First-principles data

compound	symmetry	system	method	result
orthorhombic HfGeSi₂O₈	#47	-	r2SCAN	longest O bond length in the first coordination shell 1.968 Å
orthorhombic W₂SO₉	#65	pressurized to 1.5 GPa	PBE	longest O bond length in the first coordination shell 1.915 Å; volume change -0.835 %
Ta2O5	Cmmm	+1% biaxial strain in the (100) plane	r2SCAN	longest O bond length in the first coordination shell 2.230 Å; strain perpendicular to the (100) plane -0.688 %
gamma-tellurium dioxide	-	biaxially strained by +1.5% in the (001) plane	PBE	longest O bond length in the first coordination shell 2.105 Å; strain perpendicular to the (001) plane -0.693 %